| Crystal | Space group | Case | Method | Remark | Result |
|---|---|---|---|---|---|
| Hg<sub>2</sub>SnSiP<sub>4</sub> | I-4 | magnesium at an interstitial site (Mg<sub>i</sub>) | r2SCAN | with one Hg atom pushed out of its site | effective volume of one added magnesium atom 40.0 Å3 |
| Cd2Zn2TeSe3 | C2 | - | r2SCAN+rVV10 | - | theoretical minimum direct band gap 1.25 eV |
| HfIrGe | Pnma | - | PBEsol | - | compression modulus 213 GPa |
| CdGeN2 | Pna21 | (210) surface | r2SCAN | - | E<sub>surf</sub> 1.58 J m-2 |